Computed values

In experiments on undoped GeS2 (amorphous), the optical gap is 3.07 eV (298 K, Tauc gap). Calculations on the Rh_Ge defect in GeS2 [#137] (1 in every 8 substituted) with HISS yield a calculated widest band gap in the vicinity of the Fermi level of 0.656 eV, a calculated HOMO-LUMO gap of 0.656 eV, a total spin moment per cell of 1 μB and a maximum local spin moment of 0.356 μB. With LDA, we obtain for MgZnCo4S8 [#216] a calculated widest band gap in the vicinity of the Fermi level of 0.433 eV and a calculated HOMO-LUMO gap of 0.433 eV. With HSE06, we obtain for the Al_Mg defect in MgTaRuIr [#216] (1 in every 8 substituted) a calculated widest band gap in the vicinity of the Fermi level of 0.384 eV and a calculated HOMO-LUMO gap of 0.000 eV. In experiments on CuGaS2 (I-42d), the band gap is 2.38 eV (chalcopyrite, 298 K). With HSE06, we obtain for chalcopyrite CuGaS2 [#122] a calculated widest band gap in the vicinity of the Fermi level of 2.180 eV and a calculated HOMO-LUMO gap of 2.180 eV. With HSE06, we obtain for the Se_O defect (site 1 of 4) in SrGa4O7 [#15] (1 in every 14 substituted) a calculated widest band gap in the vicinity of the Fermi level of 2.545 eV and a calculated HOMO-LUMO gap of 2.545 eV. Calculations on the neutral Zn_i defect in Cd3Zn2SSe4 [#8] (supercell of 30 atoms) with rMS-RPBEl yield a calculated widest band gap in the vicinity of the Fermi level of 0.516 eV and a calculated HOMO-LUMO gap of 0.516 eV. With DD-RSH-CAM, we obtain for the neutral Ca_i defect in CaAg2SnS4 [#121] (supercell of 32 atoms) a calculated widest band gap in the vicinity of the Fermi level of 2.108 eV and a calculated HOMO-LUMO gap of 2.108 eV. With r2SCAN0, we obtain for Rb2ZnAsH [#11] a calculated widest band gap in the vicinity of the Fermi level of 3.059 eV and a calculated HOMO-LUMO gap of 3.059 eV.